{"compound": "amorphous InGaZnO₄", "system": "pristine", "method": "LAK on r²SCAN geometries", "remark": "such values missed their lab check; a learned potential made the glass", "mean ¹⁷O QCC magnitude (C_Q, average of 8 quenched configurations) [MHz]": 3.39, "average absolute oxygen-17 quadrupole coupling constant C_Q (smallest of 8 quenched samples) [MHz]": 3.08, "site-averaged absolute NQCC (C_Q) of O-17, maximum among 8 quenched structures [MHz]": 3.61, "scatter (1σ) of the mean size of the quadrupole coupling C_Q of ¹⁷O (over 8 quenched samples) [MHz]": 0.16, "mean size of the quadrupole coupling C_Q of ⁶⁷Zn (mean over 8 quenched samples) [MHz]": 22.6, "mean size of the quadrupole coupling C_Q of ⁶⁷Zn (lowest of 8 quenched samples) [MHz]": 19.8}